First-principles data

| Formula | Symmetry | System | Theory | Remark | Density of states within about 0.4 eV of the Fermi level [states/eV per atom] |
|---|---|---|---|---|---|
| BaAg₃Te₃ | R3̄, #148 | neutral barium vacancy, calculated in a cell of 28 atoms | r²SCAN | - | 0.741 |
| WC-type NbN | P-6m2 | Sb substituting for Nb, 1 in 18 | HSE | - | 0.051 |
| Si₄GeSn₃ | Pmm2, #25 | substitutional gallium on the silicon site (site 3 of 3), site fraction 1/16 | optPBE-vdW | - | 0.172 |
| Ba2Ga7Sn | P-4m2 | - | vdW-DF-cx | doubtful | 0.311 |
| CaIrSn | P31m, #157 | substitutional indium on the tin site, site fraction 1/9 | TM | - | 0.500 |
| SrPdRhGe₂ | I4̄m2, #119 | neutral germanium antisite on the palladium site, calculated in a cell of 25 atoms | OFR2 | - | 0.533 |
| TiGa₂ | I4₁/amd, #141 | - | OFR2 | - | 0.409 |
| Ta3NbMo2 | P4/mmm | - | SG4 | - | 0.995 |